Calculated properties

crystal  space group  system  functional  remark  result
Ga4AlP3As2  R3m  -  SCAN+rVV10  -  hole mass (harmonic mean over directions) 0.189 m_e
Zn8SeTe7  P3m1  -3% biaxial strain in the (10-10) plane  DFT-PBEsol  without LO-TO splitting  highest zone-center phonon 235 cm⁻¹